[harmonic transition-state theory on RPBE//rev-vdW-DF2] the reaction SiHN(C(CH3)(NCH3))(CH3)* → SiN(C(CH3)(NCH3))(CH3)* + H* on Ru(10-15): log10(k_f/s⁻¹) at 200 °C = 13.0, log10(k_f/s⁻¹) at 300 °C = 13.1, log10(k_f/s⁻¹) at 400 °C = 13.1, lg(k_rev/s⁻¹) at 300 °C, site-normalised, unit coverages = 1.7